{"formula": "In2ZnMgF6", "sg": "Fm-3m", "xc": "HSE06 hybrid DFT", "electron effective mass [m_0]": 0.43}
{"formula": "In4As3N", "sg": "Pm-3m", "xc": "r2SCAN meta-GGA", "D(E) averaged from about 0.4 eV below to about 0.4 eV above EF [states/eV per atom]": 0.470, "frequency of the highest optical mode at Γ in the computed cell [1/cm]": 210.2}